DFT results

Se jump along the O-Si⁴⁺-O unit at site 21, with Si-O-Si bond angles of 150° and 141°, in SiO2/Si(001) interface model B at an applied strain of -1.5%
functional: PET-MAD (a learned potential)
energy difference for the hop (final minus initial): -0.854 eV
migration barrier height ΔEm: 0.358 eV

gallium dopant replacing silicon at site 3 of atomic plane 5 (coordinated by 4 Si) at the interface between silicon and amorphous Ti0.50Si0.50, sample 8
functional: HSE06 + SOC
dopant segregation energy referenced to the bulk: -0.398 eV
n-SBH change: 1.24 eV

insertion SiHCl + H3Si–SiH3 → H3Si–SiHCl–SiH3
functional: ωB97M-V (Psi4, def2-TZVPD)
E(TS) − E(separated reactants) for insertion: 18.38 kJ mol⁻¹
reaction energy E_rxn: -176.42 kJ mol⁻¹
S–T gap of the attacking species: 159.93 kJ mol⁻¹

O/Th/Pb/Th(111)
functional: PET-MAD (a learned potential)
adsorption energy ΔE_O at θ = 1/4 ML: -6.92 eV
adsorption energy E_ads of the O added between 1/4 and 1/2 ML: -6.57 eV
differential adsorption energy of oxygen on going from 1/2 to 1 monolayer: -6.64 eV
wavenumber of the perpendicular mode of adsorbed O at 1/4 ML: 405 cm⁻¹

H3Si–I bond insertion by SnHCl
functional: CCSD(T) at the basis limit
prereactive complex binding energy: 40.26 kJ mol⁻¹
E(TS) − E(separated reactants) for insertion: 44.10 kJ mol⁻¹
reaction energy E_rxn: -88.47 kJ mol⁻¹

oxygen on a monolayer of Pt on Ru(0001), after 1 L of O2 at 350 K
functional: kinetic Monte Carlo on BEEF-vdW (Quantum ESPRESSO)
O* coverage: 0.00 ML

Si hopping along Si³⁺-Ge(for Si³⁺)-O in amorphous SiO2 with an oxygen vacancy (entry 6: Si-Si 2.32 Å, Si-O-Si 155°) at -2.2% strain
functional: HSE06 hybrid DFT
ΔEf referenced to the same atom in the Si crystal: 3.39 eV
energy difference for the hop (final minus initial): -0.826 eV
migration barrier height ΔEm: 1.14 eV

Ir Σ3(111) grain boundary with Cl substituted at the tight site
functional: PET-MAD (a learned potential)
segregation energy normalised per defect: -2.57 eV
grain boundary energy: -6.35 J m⁻²
excess volume ΔV/A: 2.40 angstrom

Σ5(310) grain boundary of Ir doped interstitially with B at site 1
functional: PET-MAD (a learned potential)
segregation energy normalised per defect: -1.74 eV
grain boundary energy: 0.354 J m⁻²
excess volume ΔV/A: 0.570 angstrom

boron dopant replacing silicon at site 1 of atomic plane 3 (coordinated by 4 Si) at the interface between silicon and amorphous Ti0.33Si0.67, sample 2
functional: r2SCAN (our DFT code, unrelaxed)
dopant segregation energy referenced to the bulk: -0.5 eV
n-SBH change: 0.484 eV

O hopping along O-Si⁴⁺-O in amorphous SiO2, model G (around 60: Si-O-Si 130° and 148°)
functional: PET-MAD (a learned potential)
energy difference for the hop (final minus initial): -1.05 eV
migration barrier height ΔEm: 1.22 eV

Se for Si in the film (site 1, with 4 Ti and 3 Si as neighbours) at a contact of amorphous Ti0.50(Si,Ge)0.50 on Si0.5Ge0.5, sample 4
functional: r2SCAN (VASP, relaxed)
dopant segregation energy referenced to the bulk: -2.14 eV
n-SBH change: 0.0825 eV
excess volume introduced by the dopant: 7.29 Å^3

Rh Σ11(113) grain boundary
functional: r2SCAN (our DFT code, on a learned potential's structure)
resistance-area product: 0.2037 fΩ m²

Al jump along Ge-O-Si(IV), with Ge substituted for Si(III), across Si-O-Si linkage no. 40 (159°) in model A of the Si(111)–SiO2 interface at a strain of +1.5%
functional: PET-MAD (a learned potential)
energy difference for the hop (final minus initial): 1.49 eV
migration barrier height ΔEm: 2.75 eV

As impurity occupying Si site 8 in the amorphous Ti0.50Si0.50 contact film on Si (sample 1, neighbouring atoms: 7 Ti and 1 Si)
functional: r2SCAN (VASP, relaxed, force limit: 0.01)
dopant segregation energy referenced to the bulk: -1.16 eV
n-SBH change: 0.00546 eV
excess volume introduced by the dopant: 2.23 Å^3

wide sample 4 of the a-Ti0.50(Si,Ge)0.50/Si0.5Ge0.5 interface with the Ge atom at film site 15 replaced by Ga (coordination shell of 5 Ti, 2 Ge and 2 Si)
functional: a tunnelling model on HSE06 + SOC
log10 of the specific contact resistance in Ω cm²: -8.79

insertion SnHF + H3Si–PH2 → H3Si–SnHF–PH2
functional: CCSD(T) at the basis limit
prereactive complex binding energy: 59.52 kJ mol⁻¹
E(TS) − E(separated reactants) for insertion: 90.73 kJ mol⁻¹
reaction energy E_rxn: -70.98 kJ mol⁻¹

Σ = 13 (320) molybdenum grain boundary with S inserted into interstice 2
functional: PET-MAD (a learned potential)
segregation energy normalised per defect: -2.15 eV
excess volume ΔV/A: 0.387 angstrom

wide sample 3 of the a-Ti0.50(Si,Ge)0.50/Si0.5Ge0.5 interface with the Ge atom at film site 17 replaced by Sb (coordination shell of 5 Ti, 1 Ge and 3 Si)
functional: a tunnelling model on HSE06 + SOC
log10 of the specific contact resistance in Ω cm²: -8.78

the insertion of AlH into H3Si-I
functional: MP2 (PySCF)
prereactive complex binding energy: 19.33 kJ mol⁻¹
E(TS) − E(separated reactants) for insertion: 23.04 kJ mol⁻¹
reaction energy E_rxn: -194.99 kJ mol⁻¹

S for Si in plane 2 (site 1, with 4 Si as neighbours) at a contact of amorphous Ti0.50Si0.50 on Si, wide sample 3
functional: r2SCAN (VASP, relaxed)
dopant segregation energy referenced to the bulk: -1.61 eV
n-SBH change: -0.062 eV
excess volume introduced by the dopant: 4.60 Å^3

Ru (10-13) GB with V_Ru (loose site)
functional: r2SCAN (VASP, on a learned potential's structure, coarse mesh)
segregation energy normalised per defect: -0.273 eV
grain boundary energy: 2.73 J m⁻²

Si diffusion along the Si⁰-Si²⁺-O path with its Si⁰ replaced by C at the SiO2/Si(110) interface (model D, entry 40, Si-Si bond length 2.34 Å, Si-O-Si bond angle 140°)
functional: PET-MAD (a learned potential)
energy difference for the hop (final minus initial): -0.248 eV
migration barrier height ΔEm: 1.73 eV

(10-13) ruthenium grain boundary containing an interstitial carbon impurity in cavity 3
functional: PET-MAD (a learned potential)
segregation energy normalised per defect: -0.182 eV
excess volume ΔV/A: 0.348 angstrom

Σ5(310) molybdenum grain boundary with oxygen segregated to both interstitial site 1 and the compressed substitutional site, and carbon to interstitial site 3
functional: PET-MAD (a learned potential)
segregation energy normalised per defect: -2.15 eV
excess volume ΔV/A: 1.29 angstrom

oxygen on Zn(0001) at -4.9% strain
functional: r2SCAN (our DFT code)
adsorption energy ΔE_O at θ = 1/4 ML: -1.42 eV
adsorption energy E_ads of the O added between 1/4 and 1/2 ML: -1.01 eV
differential adsorption energy of oxygen on going from 1/2 to 1 monolayer: 2.19 eV
wavenumber of the perpendicular mode of adsorbed O at 1/4 ML: 497 cm⁻¹

Ru (31-40) GB with S_i (site 1) + O_Ru (loose site)
functional: PET-MAD (a learned potential)
segregation energy normalised per defect: -0.564 eV
grain boundary energy: 1.12 J m⁻²
excess volume ΔV/A: 0.878 angstrom

a Σ5(310) grain boundary in Cu with its roomy atom taken out, in a 3-fold cell
functional: PET-MAD (a learned potential)
segregation energy normalised per defect: 0.0949 eV
grain boundary energy: 1.29 J m⁻²
excess volume ΔV/A: 0.505 angstrom

B hopping along Si³⁺-O-Si⁴⁺ at a Si(111)/SiO2 interface, model A (across 40: Si-O-Si 159°)
functional: PET-MAD (a learned potential)
energy difference for the hop (final minus initial): 0.131 eV
migration barrier height ΔEm: 1.15 eV

P-for-Si substitution in layer 3 of a-Ti0.50(Si,Ge)0.50/Si0.5Ge0.5 interface sample 4 (site 1, NN: 3 Ge + 1 Si)
functional: a tunnelling model on r2SCAN (VASP, relaxed)
log10 of the specific contact resistance in Ω cm²: -9.30

Sn substituting for Ge in plane 3 of the Si0.5Ge0.5/amorphous Ni0.50(Si,Ge)0.50 interface (site 4, coordinated by 4 Si, sample 2)
functional: a tunnelling model on HSE06 + SOC
log10 of the specific contact resistance in Ω cm²: -8.65

S jump across Si–O–Si bridge 30 (144°) of the model C Si(111)–SiO2 interface, following Ge–Te–Ge in place of Si¹⁺, O and Si⁴⁺ in that order
functional: PET-MAD (a learned potential)
energy difference for the hop (final minus initial): 0.490 eV
migration barrier height ΔEm: 1.33 eV